Q: What does rev-vdW-DF2 give for the cyclic adsorbate CH(SiCl)CHCHCHCH on the Si termination of HfSi(210) (lattice constants a > c > b)?
A: The max. C-C bond length (adsorbate) is 1.49 Å.

Task: estimate the rev-vdW-DF2 result for Ni(iPr-dad)2 adsorbed on Al/Ni-terminated NiAl(110) precovered with 1.8 CH3CH(CH2)CH3 per nm² (1.64 nm² cell, iPr-dad: 1,4-diisopropyl-1,4-diazabutadiene).
Answer: max. C-C bond length (adsorbate) 1.53 Å, maximum Ni–N bond distance in the adsorbate 1.89 Å and maximum C–N bond distance in the adsorbate 1.47 Å